First-principles data

Ga2Al3N5 (space group R3m) by DFT (PBEsol) -> electron effective mass m* 0.24 m₀
Cd3BeSeTe3 (space group Pmm2) by PBEsol+D3 -> electron effective mass m* 0.09 m₀
BeCd3S2Te2 (space group R3m) by SCAN -> electron effective mass m* 0.13 m₀
Na2SnGeI6 (space group R3) by EV93 (remark: doubtful) -> electron effective mass m* 0.40 m₀
CdMg3O4 (space group P-4m2) by DFT (r2SCAN) -> electron effective mass m* 0.36 m₀
Ca2PdO4 (space group Cmmm) by DFT (PBEsol) -> electron effective mass m* 1.32 m₀
Ba4H4IBr3 (space group I4mm) by SCAN+rVV10 -> electron effective mass m* 0.51 m₀
In2Al2GaSb4As (space group Imm2) by hybrid DFT (HSE06) -> electron effective mass m* 0.06 m₀